Within r²SCAN+rVV10, BaSrPb2O6 [P4mm] is found to have a formation enthalpy of -1.96 eV atom⁻¹.
A sheet of MoReS2Se2 was studied in PET-OMat-S (machine-learned potential), where its formation enthalpy equals -0.54 eV atom⁻¹.
Within MACE-MPA-0 (machine-learned potential), CoPt2NiAl4 [Pm] is found to have a formation enthalpy of -0.76 eV atom⁻¹.
Pb2Sc2Se5 [P3m1] (P3m1-type order, 29% pairs of dissimilar atoms) was studied in PET-OMAD-S (machine-learned potential) (remark: doubtful: it includes the strain energy of another functional's geometry), where its formation enthalpy equals -1.05 eV atom⁻¹.
Pt2S2SeTe [P3m1] was studied in GGA-PBE (remark: doubtful: it includes the strain energy of another functional's geometry), where its formation enthalpy equals 0.08 eV atom⁻¹.
TaSi4C4Sn [R3m] was studied in DFT-LDA (remark: doubtful: it includes the strain energy of another functional's geometry), where its formation enthalpy equals 0.04 eV atom⁻¹.
beta-Mg3As2 [P-3m1] was studied in GGA-PBE, where its formation enthalpy equals -0.61 eV atom⁻¹. In the lab, Mg3As2 (phase not stated) shows a formation enthalpy of -440 kJ/mol (298 K, Knudsen effusion mass spectrometry).
SnGe2Se3 [P4/mmm] was studied in r2SCAN meta-GGA, where its formation enthalpy equals -0.20 eV atom⁻¹.